HfBr2I2 [P2/c], V_Br[0] defect, simulation box of 30 atoms / DSH (remark: doubtful) / calculated maximum gap around the Fermi energy: 2.269 eV
ordered Ga0.8Al0.2As [Cm], As_Ga[0] defect (site 4 of 4), simulation box of 30 atoms / HSE06@PBE / calculated maximum gap around the Fermi energy: 0.787 eV / calculated electronic gap between occupied and empty levels: 0.787 eV [experimental value: Ga0.8Al0.2As (alloy, F-43m): band gap = 1.7 eV (film, host layers of quantum well solar cell)]
MgCdSTe [Pmm2], Se substituting for Te, 1 in 8 / CAM-B3LYP / calculated maximum gap around the Fermi energy: 4.584 eV / calculated electronic gap between occupied and empty levels: 4.584 eV
barium vanadium oxide (Ba2V3O9) [P21], W_V defect (site 2 of 3), substituted fraction x = 1/6 / HSE (remark: doubtful: the run may have ended in a false, metastable or unconverged electronic or spin state) / calculated maximum gap around the Fermi energy: 1.477 eV / calculated electronic gap between occupied and empty levels: 0.000 eV / highest spin magnetic moment among all atomic sites: 1.264 Bohr magnetons
Tl2HgSiSe4 [I-42m], Si_Hg[0] defect, simulation box of 32 atoms / DD-RSH-CAM / calculated maximum gap around the Fermi energy: 0.947 eV / calculated electronic gap between occupied and empty levels: 0.947 eV
tetragonal zircon BiVO4, Zr_Bi defect, substituted fraction x = 1/6 / HSE / calculated maximum gap around the Fermi energy: 2.788 eV / calculated electronic gap between occupied and empty levels: 0.287 eV / net μ_spin per cell: 1 Bohr magnetons / highest spin magnetic moment among all atomic sites: 0.402 Bohr magnetons
ordered Hg0.25Zn0.75Se [Pmn21] / r²SCAN / calculated maximum gap around the Fermi energy: 1.115 eV / calculated electronic gap between occupied and empty levels: 1.115 eV
In2Al4P3As3 [P3m1] / r²SCAN / calculated maximum gap around the Fermi energy: 1.326 eV / calculated electronic gap between occupied and empty levels: 1.326 eV
cesium potassium silver antimonide (Cs3KAg2Sb2) [Pm], Sb_Ag[0] defect, simulation box of 32 atoms / r²SCAN+D3(BJ)-ATM / calculated maximum gap around the Fermi energy: 0.928 eV / calculated electronic gap between occupied and empty levels: 0.928 eV
BiTaO4 [Pnc2], neutral O vacancy (3-fold site), 24-atom cell / HISS (remark: doubtful) / calculated maximum gap around the Fermi energy: 2.385 eV [experimental value: undoped BiTaO4 (phase not stated): band gap = 2.6 eV]
manganese hafnium fluoride (MnHfF6) [Fm-3m] / r²SCAN+rVV10 / calculated maximum gap around the Fermi energy: 3.813 eV / calculated electronic gap between occupied and empty levels: 3.813 eV
Li4HF3 [Pm-3m] / GW (G₀W₀@r²SCAN) / calculated maximum gap around the Fermi energy: 11.24 eV / calculated electronic gap between occupied and empty levels: 11.24 eV